First-principles data

interstitial H near the SiO2/Si0.75Ge0.25(001) interface, with the Si0.75Ge0.25 strained to Si, depth 3.9 Å in Si0.75Ge0.25 (interface 2), 2-fold Si coordination for q = +1, 1-fold for q = -1 by DFT-HSE06 (remark: one site in one model; a metastable level; this method missed its lab check) → Franck–Condon (vertical) charge transition level, +1 → 0, above the Si0.75Ge0.25 valence band edge 0.70 eV, relaxation energy after the vertical transition from charge +1 to 0 0.12 eV, Franck–Condon (vertical) charge transition level, 0 → +1, above the Si0.75Ge0.25 valence band edge 0.44 eV, relaxation energy after the vertical transition from charge 0 to +1 0.15 eV, mass-weighted structural difference between the equilibrium geometries in charge states +1 and 0 1.6 amu^½ Å
diamond cubic Si, complex formed by C at an interstitial site and O at an interstitial site, lowest-energy configuration for each charge state by DD-r2SCAN → lowest principal elastic dipole moment at charge 0 (positive sign: defect expands the lattice) -1.7 eV, intermediate principal elastic dipole component, charge 0 (sign convention: positive = expansive) 6.0 eV, P_1 in the 0 charge state (elastic dipole principal values ordered P_1 ≥ P_2 ≥ P_3, positive for dilatation of the crystal) 23.9 eV
O at the Σ3 (112)[1-10] symmetric tilt grain boundary in fcc Ir, most stable interstitial site, one solute atom per 0.72 nm² by DFT-r2SCAN (remark: this method missed its lab check) → energy change on moving the solute from a substitutional site in bulk Ir to the segregation site -0.66 eV
interstitial O near the interface of orthorhombic HfO2(100) on amorphous SiO2, 6.2 Å into the amorphous SiO2 from interface 2, bonded to 2 Si at charge 0, bonded to 2 Si at charge -2 by DFT-r2SCAN (remark: one site in one model; shallow levels aren't counted; its depth differs with its charge) → preferred charge state with E_F at the top of the valence band of orthorhombic HfO2 0.00 e, q_stable at E_F = E_CBM of orthorhombic HfO2 -2 e
aqueous conversion of [Ti(C5H7NO4)(OH)2(H2O)] (distorted octahedral, singlet, ligand bound by 1 amine N and 2 carboxyl O) to [TiO(C5H8NO4)(OH)(H2O)2] (trigonal bipyramidal, singlet, ligand bound by 1 carboxyl O, protonated at amine N), balanced by liquid water; ligand, in any protonation state: L-glutamate by LC-ωPBE-D3(BJ)/SMD//B3LYP-D4 with no outer waters (remark: not checked against measurements) → standard-state Gibbs free energy change (25 °C) 21.6 kJ mol⁻¹
a-InGaZnO4 obtained at a quenching rate of 3 K ps⁻¹, O atom (bonded to 1 In and 2 Ga; 3.23 Å from the defect) at interstitial H (charge +1; as a hydroxyl; nearest metals Ga at 2.5 Å, Zn at 2.7 Å, Zn at 2.7 Å, In at 2.8 Å and Zn at 2.8 Å) by HSE06 on r2SCAN geometries (remark: such values missed their lab check; a learned potential made the glass) → ¹⁷O quadrupolar coupling constant C_Q 4.36 MHz
ZrCo3B2 [P6/mmm] by DFT-PBEsol (remark: not checked against measurements; the lattice has imaginary phonons at 295 K in one or more functionals) → ballistic conductance per unit area across the (0001) plane 1.23 ×10¹⁵ S/m², ballistic conductance per unit area across the (10-10) plane 0.423 ×10¹⁵ S/m², ballistic conductance per unit area across the (11-20) plane 0.416 ×10¹⁵ S/m², ballistic conductance per unit area across the (10-11) plane 1.05 ×10¹⁵ S/m², orientation-averaged ballistic conductance per unit area 0.769 ×10¹⁵ S/m²
amorphous mixed oxide of indium, gallium and zinc in the atomic proportions 4:2:3, O atom (bonded to 3 In and 1 Zn; 3.08 Å from the defect) at an O vacancy (charge 0; the missing O was bonded to 4 In; nearest metals In at 2.2 Å, In at 2.2 Å, In at 2.4 Å, In at 2.4 Å and In at 3.1 Å) by DFT-r2SCAN (remark: not checked against measurements; a learned potential made the glass; with the core hole its sign may differ) → initial-state O 1s core-level shift (CLS) from the mean O binding energy in the defect-free film 0.42 eV, initial-state O 1s core-level binding energy shift relative to the same atom in the defect-free structure 0.18 eV
Ni3Al [Pm-3m], Cl at an interstitial site, preferred site, Cl chemical potential from Cl2(g) by RPBE on rescaled r2SCAN geometries (remark: not checked against measurements; run without spin, though r2SCAN would give the crystal moments; the small cell strains the interstitial, raising its energy) → heat of solution without zero-point correction 4.14 eV, heat of solution with the ZPE correction calculated in r2SCAN 4.19 eV
O-precovered Ru(0001) (0.25 ML, hcp sites, 2×2), surface Ru atom (bonded to 9 Ru, and to N of the adsorbate; 1.2 Å below the adsorbate-free surface's top heavy atom) beside intact adsorbed 1,2,4-triazole, adsorbed at a surface density of 0.99 × 10¹⁴ per cm² by RPBE ΔSCF on r2SCAN+rVV10 geometries (remark: its lab check passed, but had no case like this) → Fermi-referenced Ru 3d5/2 XPS binding energy calibrated to a single measured peak 279.75 eV, Ru 3d5/2 CLS relative to the substrate component -0.24 eV
reaction TiI4* + Si* → TiI3* + SiI* on Si-terminated C49-TiSi2(021) (axes a < c < b) by RPBE//rev-vdW-DF2 (remark: this method puts whole depositions too far uphill; the surface itself rearranges) → reaction energy at infinite separation of the adsorbed species -0.54 eV
gas-phase dissociative ionization e⁻ + GaF3(SMe2) → GaF3⁺ + Me2S + 2 e⁻ by ωB97M-V//ωB97X-D3(BJ) (remark: not checked against measurements) → thermodynamic threshold energy at 0 K 15.14 eV
TiSi [Pnma], N bound to the Ti vacancy, N coordinated by 2 Si and 3 Ti by DFT-r2SCAN → QTAIM atomic charge q(N) -1.96 e, Bader atomic volume of nitrogen 12.7 Å^3
disordered RuO2 on Ru(0001) with an OH density of 3.8 nm⁻² (ruthenium native-oxide model), TiCl4 adsorbed, simulation cell cross-section 1.57 nm² by RPBE//r2SCAN+rVV10 (remark: not checked against measurements; a structure isn't fully relaxed; its electronic state is in doubt; one patch of a glass that a learned potential made; the reference surface relaxed to a lower form) → energy change on adsorption of the intact molecule (negative if bound) -0.41 eV
sinoite (Si2N2O), complex formed by substitutional F on the O site and a N-on-O antisite defect, charge 0, atom: N with 2 Si at 1.62 Å, part of the defect by PBEsol ΔSCF on r2SCAN geometries (remark: such values missed their lab check) → N 1s core-level shift relative to the perfect crystal -2.60 eV
NH2- and NH-covered beta-phase Si3N4(0001) (6.0 and 6.0 per nm², respectively), Mo atom (in C5MoO5; bonded to 5 C, and to N of the surface) of the adsorbed product of the step Mo(CO)6 → Mo(CO)5* + CO, adsorbed at a surface density of 0.67 × 10¹⁴ per cm² by r2SCAN ΔSCF on r2SCAN+rVV10 geometries (remark: not checked against measurements; the product may have lower forms; less sure for a transition metal in a compound) → core-level Mo 3d5/2 binding-energy shift (relative to Mo bonded to 6 C in gaseous hexacarbonylmolybdenum) -2.46 eV, initial-state part of the Mo 3d5/2 shift (relative to Mo bonded to 6 C in gaseous hexacarbonylmolybdenum) -1.61 eV, final-state (screening) part of the Mo 3d5/2 shift (relative to Mo bonded to 6 C in gaseous hexacarbonylmolybdenum) -0.85 eV
2H-MoTe2 [P63/mmc], interstitial C by DD-RSH-CAM → closest carbon–molybdenum distance, charge state +2 2.01 Å
monoclinic HfO2, substitutional Co on the Hf site, +1 charge state, S = 1, near-C1 symmetry by r2SCAN on HSE06 geometries (remark: a lower, rearranged state exists; the ground state is unsure) → total net spin on cobalt atoms 1.03 electrons, total net spin on hafnium atoms -0.02 electrons, total net spin on oxygen atoms 0.98 electrons
zinc-blende SiGe, substitutional Cu on the Si site, an ordered alloy, charge -2, spin 1/2, about Cs symmetry, nucleus: Cu with 4 Ge at 2.32 to 2.36 Å, part of the defect, 2.36 Å from the atom with the most spin by DFT-HSE06 → ∫(ρ↑ − ρ↓) dV over the atom's Voronoi cell 0.206 electrons, s contribution to the site's PAW-sphere spin magnetisation -0.001 electrons, p-projected spin magnetization within the atom's PAW sphere 0.027 electrons, N_d↑ − N_d↓ in the atom's PAW sphere 0.100 electrons
the reaction ZnCl* + H* → Zn* + HCl* on Cu(111) by r2SCAN+rVV10//rev-vdW-DF2 (remark: this method puts whole depositions too far uphill) → reaction energy at infinite separation of the adsorbed species 1.62 eV
N in place of O at the 180° domain wall on (010) in polar orthorhombic (Pca21) Hf0.5Zr0.5O2, with the tetragonal pattern kept and the polar layers in register, cations ordered in planes that alternate along c, charge -1, defect at (0.25, 0.25, 0.25) of the non-polar parent's cell, 4-fold O site, one defect per 53 Å² of wall, wall moving with oxygen staying in its cation tetrahedron by r2SCAN+rVV10 (remark: not checked against measurements; uncorrected for its images' field, which can attract the wall) → barrier to the wall stepping through the defect in the more favourable direction 0.119 eV, ΔE‡ of the domain-wall step through the defect, harder direction 0.326 eV, highest overall energy barrier for domain-wall motion past the defect in the easier direction 0.351 eV, overall migration barrier of the domain wall past the defect in the harder direction 0.359 eV
Ir-on-Al point defect in the 52.2° asymmetric (3 -4 0)//(2 -11 10) Σ75 grain boundary of IrAl (CsCl structure), antisites at 2.98 at./nm² in the lowest-energy distribution found by PBEsol + SOC + Landauer transport (remark: the same calculation in r2SCAN missed its lab check on pure metals' clean boundaries; may not be converged) → Sharvin-corrected specific resistance 8.80 fΩ m², average probability that an electron coming from the (3 -4 0) grain is reflected 72.8 %, average probability that an electron coming from the (2 -11 10) grain is reflected 73.1 %, Landauer G/A 0.08289 ×10¹⁵ S/m²
amorphous mixed oxide of indium, gallium and zinc in the atomic proportions 5:1:3, O atom (bonded to 3 In; to 3 In and 1 Ga without the defect; 3.00 Å from the defect) at an O vacancy holding two H (charge 0; as two H on metals; the missing O was bonded to 3 In and 1 Zn; nearest metals In at 1.9 Å, In at 2.5 Å, In at 2.5 Å, Zn at 2.6 Å and In at 3.6 Å) by DFT-r2SCAN (remark: not checked against measurements; a learned potential made the glass; with the core hole its sign may differ) → initial-state O 1s core-level shift (CLS) from the mean O binding energy in the defect-free film -0.48 eV, initial-state O 1s core-level binding energy shift relative to the same atom in the defect-free structure -0.45 eV
β-ZrF4(100) with one added ZrF4 unit, reaction Zr* + 4 F* + 3 CH4(g) → ZrF(CH3)3(g) + 3 HF(g) at the added Zr atom (originally bonded to 6 F), 1.54 nm² cell by HSE06-D3(BJ)//r2SCAN+rVV10 (remark: r2SCAN+rVV10 missed its lab check on which materials etch) → overall ΔE per removed atom 8.70 eV